Simulation summary

formula & space group & system & method & theoretical photodiode band gap [eV] \\
\hline
CaSn2S2 & P-3m1 & wavelength: 980, thickness: 1500, diameter: 20, bias: 2, gap: HSE06, bands: hse06 & HSE06, with r2SCAN's spin-orbit correction & 0.73 \\